Computed values

[revPBE] TiBiFe2O6 (R3): net magnetization = 0.01 μB/atom